1. bare m-ZrO$_{2}$($\bar{1}$11) surface, ordered monolayer of the alcohol C18H38O (R-OH → RO* + H*, R = octadecyl, H* on a surface anion), molecular coverage 4.51 nm⁻², 2 per periodic cell: r2SCAN+rVV10 on rev-vdW-DF2 geometries (remark: not checked against measurements; protons moved, so the layer isn't quite the equation's product) reaction energy per molecule relative to the uncoated surface and gas-phase molecules (negative = favorable) -2.88 eV
2. bare Cu(111) surface, ordered monolayer of the carboxylic acid C9H18O2 (R-COOH → RCOO* + ½ H2, R = octyl), molecular coverage 3.64 nm⁻², 1 per periodic cell: BEEF-vdW on rev-vdW-DF2 geometries (remark: not checked against measurements) reaction energy per molecule relative to the uncoated surface and gas-phase molecules (negative = favorable) -0.93 eV, bare-substrate work function 4.99 eV
3. clean TiO$_{2}$ anatase (101), ordered monolayer of the carboxylic acid C13H26O2 (R-COOH → RCOO* + H*, R = dodecyl, H* on a surface anion), molecular coverage 2.58 nm⁻², 1 per periodic cell: optB88-vdW on rev-vdW-DF2 geometries (remark: not checked against measurements) reaction energy per molecule relative to the uncoated surface and gas-phase molecules (negative = favorable) -2.68 eV
4. bare Au(111) surface, ordered monolayer of the thiol C4H10S (R-SH → RS* + ½ H2, R = butyl), molecular coverage 3.92 nm⁻², 2 per periodic cell: r2SCAN+rVV10 on rev-vdW-DF2 geometries (remark: not checked against measurements; without the metal adatoms that real thiolates bind; without the herringbone reconstruction) reaction energy per molecule relative to the uncoated surface and gas-phase molecules (negative = favorable) -0.90 eV
5. bare Co(0001), ordered monolayer of the alkyne C6H10 (R-C≡CH → RCC* + ½ H2, R = butyl), 5.44 molecules per nm², 2 per cell: optB88-vdW on rev-vdW-DF2 geometries (remark: not checked against measurements) reaction energy per molecule relative to the uncoated surface and gas-phase molecules (negative = favorable) -2.14 eV
6. bare m-HfO$_{2}$($\bar{1}$11) surface, ordered monolayer of the alcohol C18H38O (R-OH → RO* + H*, R = octadecyl, H* on a surface anion), molecular coverage 2.29 nm⁻², 1 per periodic cell: r2SCAN+rVV10 on rev-vdW-DF2 geometries (remark: not checked against measurements) reaction energy per molecule relative to the uncoated surface and gas-phase molecules (negative = favorable) -3.19 eV
7. bare W(110) surface, ordered monolayer of the sulfonic acid C12H26O3S (R-SO3H → RSO3* + ½ H2, R = dodecyl), molecular coverage 4.04 nm⁻², 2 per periodic cell: r2SCAN+rVV10 on rev-vdW-DF2 geometries (remark: not checked against measurements) reaction energy per molecule relative to the uncoated surface and gas-phase molecules (negative = favorable) -3.59 eV, bare-substrate work function 5.02 eV
8. bare Ru(0001) surface, ordered monolayer of the alkyne C20H38 (R-C≡CH → RCC* + ½ H2, R = octadecyl), molecular coverage 3.97 nm⁻², 1 per periodic cell: BEEF-vdW on rev-vdW-DF2 geometries (remark: not checked against measurements) reaction energy per molecule relative to the uncoated surface and gas-phase molecules (negative = favorable) -3.22 eV, bare-substrate work function 5.23 eV
9. hydroxylated (0001) surface of α-quartz SiO$_{2}$ (geminal silanols, 9.7 OH/nm²), ordered monolayer of the aminosilane C12H29NSi (O-H* + R-SiMe2(NMe2) → O-SiMe2R* + HNMe2, R = octyl), molecular coverage 1.95 nm⁻², 2 per periodic cell: BEEF-vdW on rev-vdW-DF2 geometries (remark: not checked against measurements) reaction energy per molecule relative to the uncoated surface and gas-phase molecules (negative = favorable) -0.97 eV
10. adsorbate-free α-Al$_{2}$O$_{3}$(0001), ordered monolayer of the thiol C11H24OS (R-SH → RS* + H*, R = 11-hydroxyundecyl, H* on a surface anion), molecular coverage 3.41 nm⁻², 2 per periodic cell: BEEF-vdW on rev-vdW-DF2 geometries (remark: not checked against measurements) reaction energy per molecule relative to the uncoated surface and gas-phase molecules (negative = favorable) -2.00 eV
11. bare m-WO$_{3}$(001) surface, ordered monolayer of the phosphonic acid C11H25O3P (R-PO(OH)2 → RPO3H* + H*, R = undecyl, H* on a surface anion), molecular coverage 3.69 nm⁻², 2 per periodic cell: optB88-vdW on rev-vdW-DF2 geometries (remark: not checked against measurements; protons moved, so the layer isn't quite the equation's product) reaction energy per molecule relative to the uncoated surface and gas-phase molecules (negative = favorable) -3.25 eV
12. clean TiN(100) surface, ordered monolayer of the thiol C8H18S (R-SH → RS* + ½ H2, R = octyl), molecular coverage 4.48 nm⁻², 2 per periodic cell: optB88-vdW on rev-vdW-DF2 geometries (remark: not checked against measurements) reaction energy per molecule relative to the uncoated surface and gas-phase molecules (negative = favorable) -2.13 eV
13. Si(111):H (1 H per topmost Si), ordered monolayer of the alkene C14H12 (Si-H* + R-CH=CH2 → Si-CH2CH2R*, R = biphenyl-4-yl), molecular coverage 3.13 nm⁻², 2 per periodic cell: BEEF-vdW on rev-vdW-DF2 geometries (remark: not checked against measurements) reaction energy per molecule relative to the uncoated surface and gas-phase molecules (negative = favorable) -1.60 eV
14. bare Ag(111) surface, ordered monolayer of the thiol C4H10S (R-SH → RS* + ½ H2, R = butyl), molecular coverage 5.56 nm⁻², 2 per periodic cell: r2SCAN+rVV10 on rev-vdW-DF2 geometries (remark: not checked against measurements; without the metal adatoms that real thiolates bind) reaction energy per molecule relative to the uncoated surface and gas-phase molecules (negative = favorable) -1.05 eV
15. bare Mo(110) surface, ordered monolayer of the thiol C12H10S (R-SH → RS* + ½ H2, R = biphenyl-4-yl), molecular coverage 4.09 nm⁻², 2 per periodic cell: r2SCAN+rVV10 on rev-vdW-DF2 geometries (remark: not checked against measurements) reaction energy per molecule relative to the uncoated surface and gas-phase molecules (negative = favorable) -3.33 eV, bare-substrate work function 4.77 eV
16. bare Ir(111) surface, ordered monolayer of the thiol C18H38S (R-SH → RS* + ½ H2, R = octadecyl), molecular coverage 4.49 nm⁻², 2 per periodic cell: BEEF-vdW on rev-vdW-DF2 geometries (remark: not checked against measurements; a thicker slab probably binds a little more strongly) reaction energy per molecule relative to the uncoated surface and gas-phase molecules (negative = favorable) -2.38 eV